Task: estimate the RPBE//rev-vdW-DF2 result for the conversion of Mo(NH2)Cl5* and H* to Mo(NH2)Cl4* and HCl* on the mixed Mo–N termination of β-Mo2N(001) (remark: this method puts whole depositions too far uphill).
Answer: reaction energy with each species adsorbed separately -0.86 eV